According to HISS, the (010) CoNbB2 surface (Pnma) (t_film = 6.3 Å) (remark: doubtful: it includes the strain energy of another functional's geometry) has a specific surface energy of 3.70 J/m^2.

According to r2SCAN-L, the (001) GaKH2 surface (Cmcm) (t_film = 4.5 Å) (remark: doubtful: it includes the strain energy of another functional's geometry) has a specific surface energy of 0.42 J/m^2.

According to PBEsol, the (110) RuNb2Te4 surface (C2/m) (t_film = 7.1 Å) has a specific surface energy of 0.78 J/m^2.

At the optPBE-vdW level, the (110) surface of Ta2Ni3 (P4/nmm) (4.4 Å film) (remark: doubtful: it includes the strain energy of another functional's geometry) shows a specific surface energy of 2.21 J/m^2.

According to r2SCAN+D4, the (010) strontium sulfite surface (P2_1/m) (t_film = 10.5 Å) (remark: doubtful: it includes the strain energy of another functional's geometry) has a specific surface energy of 0.75 J/m^2.

According to BEEF-vdW, the (110) Al4CuCo3 surface (P4/mmm) (t_film = 4.0 Å) (remark: doubtful: it includes the strain energy of another functional's geometry) has a specific surface energy of 2.04 J/m^2.

At the PET-OMat-S (machine-learned potential) level, the (11-20) B5SbAs4 surface (R3m) (t_film = 6.9 Å) shows a specific surface energy of 1.28 J/m^2.

According to HSE06, the (11-20) surface of CsRbLa2O4 (P-6m2) (3.7 Å film) has a specific surface energy of 0.47 J/m^2.

According to MS-B86bl, the (0001) surface of MoPd2 (R-3m) (20.2 Å film) has a specific surface energy of 1.12 J/m^2.

According to EAM (force field), the (0001) surface of Pt3Pd (P63/mmc) (7.0 Å film) has a specific surface energy of 2.00 J/m^2.

At the HSE03 level, the (110) surface of ScAg4 (I4/m) (13.8 Å film) (remark: doubtful: it includes the strain energy of another functional's geometry) shows a specific surface energy of 1.20 J/m^2.

According to vdW-DF3-opt2, the (010) Al5Zn2Sr surface (Immm) (t_film = 14.6 Å) (remark: doubtful: it includes the strain energy of another functional's geometry) has a specific surface energy of 0.97 J/m^2.

According to HSE12s, the (11-20) InAg2Au3 surface (P-6m2) (t_film = 4.4 Å) (remark: doubtful: it includes the strain energy of another functional's geometry) has a specific surface energy of 0.78 J/m^2.

At the r2SCAN+SOC level, the (110) IrRuZrSc surface (F-43m) (t_film = 11.4 Å) shows a specific surface energy of 2.21 J/m^2.

According to HSE06, the (100) surface of Ni2AgSn (Ama2) (6.6 Å film) (remark: doubtful: it includes the strain energy of another functional's geometry) has a specific surface energy of 0.97 J/m^2.

At the PET-OMat-S (machine-learned potential) level, the (11-20) NiBaGe2 surface (R-3m) (t_film = 4.1 Å) shows a specific surface energy of 0.68 J/m^2.

According to MACE-MPA-0+D3(BJ) (machine-learned potential), the (110) Zr3Sr2O8 surface (C2/m) (t_film = 16.9 Å) has a specific surface energy of 1.12 J/m^2.

According to r2SCAN, the (010) surface of Cu2HfS3 (P21/m) (7.3 Å film) has a specific surface energy of 0.51 J/m^2.

At the SevenNet-l3i5 (machine-learned potential) level, a (010) slab of artroeite (H2PbAlO2F3) (t_film = 11.6 Å) shows a specific surface energy of 0.46 J/m^2.

At the PBEsol level, the (11-20) ScKSeTe surface (R3m) (t_film = 4.1 Å) shows a specific surface energy of 0.32 J/m^2.

At the PBEsol level, the (11-20) Sn2Pb3Se4Te surface (R3m) (t_film = 6.5 Å) shows a specific surface energy of 0.46 J/m^2.

At the PBEsol level, the (010) CoHfSi surface (Pnma) (t_film = 3.8 Å) shows a specific surface energy of 2.65 J/m^2.

At the PBEsol level, the (110) CdAg2SiS2Se2 surface (Fmm2) (t_film = 14.1 Å) shows a specific surface energy of 0.59 J/m^2.

According to HSE12, the (001) Ni3La2Si2 surface (C2/m) (t_film = 17.8 Å) (remark: doubtful: it includes the strain energy of another functional's geometry) has a specific surface energy of 1.30 J/m^2.

At the HSE06 level, the (101) Al3CuCo2 surface (P4/mmm) (t_film = 10.8 Å) (remark: doubtful: it includes the strain energy of another functional's geometry) shows a specific surface energy of 2.46 J/m^2.

At the r2SCAN+SOC level, the (110) GaZnIr2 surface (P4/mmm) (t_film = 10.6 Å) shows a specific surface energy of 1.95 J/m^2.

According to PBEsol, the (010) lithium zinc germanate surface (Pmn2_1) (t_film = 11.0 Å) has a specific surface energy of 0.49 J/m^2.

According to PET-OMat-S (machine-learned potential), the (11-20) surface of Ni2AgIn2 (P-3m1) (8.6 Å film) has a specific surface energy of 0.89 J/m^2.

At the MACE-MPA-0 (machine-learned potential) level, the (110) TaTi8 surface (I4/mmm) (t_film = 6.1 Å) shows a specific surface energy of 1.51 J/m^2.

At the r2SCAN level, the (110) Al2Ru3Mo surface (P4/mmm) (t_film = 6.3 Å) shows a specific surface energy of 2.59 J/m^2.

According to r2SCAN, the (110) HfY2N3 surface (I4/mmm) (t_film = 9.5 Å) has a specific surface energy of 1.15 J/m^2.

According to BEEF-vdW, the (101) In4AuRh surface (P4/mmm) (t_film = 14.8 Å) (remark: doubtful: it includes the strain energy of another functional's geometry) has a specific surface energy of 0.62 J/m^2.